Crystal; Symmetry; Functional; Bader charge of O [e]
LiTlMoO4; P63; DFT-r2SCAN; -1.11
Li7MoTc5O24; No. 31; DFT-r2SCAN; -0.93